First-principles data

compound, symmetry, system, functional, remark, result
zinc indium gallium oxide ZnInGaO₄, R3m, "Pt-on-Ga substitution (Pt_Ga), ordered structure, neutral charge state, 2S = 1, defect density 1×10²⁰ cm⁻³, orientationally averaged", r²SCAN + T-matrix and Boltzmann transport, "this method missed its lab check; leaves out scattering by the defect's spin or reorientation; the real, disordered material conducts heat much less well", lattice thermal conductivity at 300 K (with only the defect's mass change) 20.3 W/(m K); lattice thermal conductivity at 300 K (with only the defect's force-constant change) 18.2 W/(m K)
indium nitride InN, -, "Y-on-In substitution (Y_In), neutral charge state, isotropic average", HSE06 (partly with r²SCAN force constants) + T-matrix and Boltzmann transport, the same calculation in r2SCAN missed its lab check, lattice thermal conductivity at 300 K (1e17 defects/cm³) 132 W/(m K); lattice thermal conductivity at 300 K (1e18 defects/cm³) 132 W/(m K); lattice thermal conductivity at 300 K (1e19 defects/cm³) 126 W/(m K); lattice thermal conductivity at 300 K (1e20 defects/cm³) 96.7 W/(m K); lattice thermal conductivity at 300 K (1e21 defects/cm³) 43.7 W/(m K)
C, Fd-3m, "Te on C's site, charge +1, 1 unpaired electron, no free-carrier scattering", r²SCAN + T-matrix and Boltzmann transport, this method missed its lab check on dopants that give free carriers; leaves out scattering by the defect's spin or reorientation, lattice thermal conductivity at 300 K (1e17 defects/cm³) 2300 W/(m K); lattice thermal conductivity at 300 K (1e18 defects/cm³) 2070 W/(m K); lattice thermal conductivity at 300 K (1e19 defects/cm³) 1240 W/(m K); lattice thermal conductivity at 300 K (1e20 defects/cm³) 352 W/(m K)
α-Ga2O3, R-3c, "Cr on Ga's site, neutral, 3 unpaired electrons, 1e20 defects/cm³, averaged over directions", r²SCAN + T-matrix and Boltzmann transport, this method missed its lab check; leaves out scattering by the defect's spin or reorientation, lattice thermal conductivity at 300 K (with only the defect's mass change) 16.3 W/(m K); lattice thermal conductivity at 300 K (with only the defect's force-constant change) 16.1 W/(m K)
gallium arsenide GaAs, -, "Sn-on-As substitution (Sn_As), charge state +1, 2 unpaired electrons, free-carrier scattering neglected, defect concentration 1 × 10²⁰ cm⁻³", r²SCAN + T-matrix and Boltzmann transport, "this method missed its lab check on dopants that give free carriers; the defect's scattering is probably a little low; leaves out scattering by the defect's spin or reorientation; rough, as its electronic state depends on the k-points; sensitive to a small gap between the defect's levels", lattice thermal conductivity at 300 K (with only the defect's force-constant change) 26.9 W/(m K)
β-Si3N4, P63/m, "H on N's site, 2c (on the threefold axis) N site, charge -2, H relaxed off the site, like an interstitial beside a vacancy, no free-carrier scattering, 1e20 defects/cm³", HSE06 (partly with r²SCAN force constants) + T-matrix and Boltzmann transport, "the same calculation in r2SCAN missed its lab check on dopants that give free carriers; the defect's scattering is probably a little low; this method makes the pure crystal's conductivity far too high; rough, as an atom is too loosely held to be harmonic", lattice thermal conductivity at 300 K (perpendicular to c) 73.3 W/(m K); lattice thermal conductivity at 300 K (along c) 138 W/(m K)
wurtzite AlN, P63mc, "Ru on Al's site, charge -2, 3 unpaired electrons, no free-carrier scattering, 1e20 defects/cm³", PBEsol (partly with r²SCAN force constants) + T-matrix and Boltzmann transport, the same calculation in r2SCAN missed its lab check on dopants that give free carriers; the defect's scattering is probably a little low; leaves out scattering by the defect's spin or reorientation, lattice thermal conductivity at 300 K (perpendicular to c) 96.5 W/(m K); lattice thermal conductivity at 300 K (along c) 97.7 W/(m K)
aluminum antimonide AlSb, -, "H-on-Sb substitution (H_Sb), zero net charge, vacancy-interstitial-type complex with hydrogen off-center, concentration 1x10^20 cm^-3", PBEsol (partly with r²SCAN force constants) + T-matrix and Boltzmann transport, "the same calculation in r2SCAN missed its lab check; rough, as an atom is too loosely held to be harmonic", lattice thermal conductivity at 300 K (with only the defect's mass change) 25.6 W/(m K); lattice thermal conductivity at 300 K (with only the defect's force-constant change) 7.42 W/(m K)
zinc-blende AlP, F-43m, "B on P's site, neutral, 2 unpaired electrons, 1e20 defects/cm³", PBEsol (partly with r²SCAN force constants) + T-matrix and Boltzmann transport, "the same calculation in r2SCAN missed its lab check; leaves out scattering by the defect's spin or reorientation; rough, as its electronic state depends on the k-points", lattice thermal conductivity at 300 K (with only the defect's mass change) 73.3 W/(m K); lattice thermal conductivity at 300 K (with only the defect's force-constant change) 35.7 W/(m K)
zinc oxide ZnO, -, "C-on-O substitution (C_O), charge state +4, off-site C (interstitial–vacancy-like), free-carrier scattering neglected, defect concentration 1×10²⁰ cm⁻³", HSE06 (partly with r²SCAN force constants) + T-matrix and Boltzmann transport, "the same calculation in r2SCAN missed its lab check on dopants that give free carriers; the defect's scattering is probably a little low; from a small supercell, whose images affect the defect strongly; rough, as an atom is too loosely held to be harmonic; the force constants are rough", lattice thermal conductivity at 300 K (perpendicular to c) 15.7 W/(m K); lattice thermal conductivity at 300 K (along c) 18.2 W/(m K)
rutile SnO₂, -, "La-on-Sn substitution (La_Sn), charge state -1, free-carrier scattering neglected, directionally averaged", r²SCAN + T-matrix and Boltzmann transport, this method missed its lab check on dopants that give free carriers; the defect's scattering is probably a little low, lattice thermal conductivity at 300 K (1e17 defects/cm³) 47.1 W/(m K); lattice thermal conductivity at 300 K (1e18 defects/cm³) 46.7 W/(m K); lattice thermal conductivity at 300 K (1e19 defects/cm³) 43.7 W/(m K); lattice thermal conductivity at 300 K (1e20 defects/cm³) 30.2 W/(m K); lattice thermal conductivity at 300 K (1e21 defects/cm³) 11.6 W/(m K)
indium phosphide InP, -, "As-on-In substitution (As_In), net charge +1, 1 unpaired e⁻, 1E20 defects/cc, free-carrier scattering omitted", r²SCAN + T-matrix and Boltzmann transport, this method missed its lab check on dopants that give free carriers; leaves out scattering by the defect's spin or reorientation, lattice thermal conductivity at 300 K (with only the defect's mass change) 48.2 W/(m K)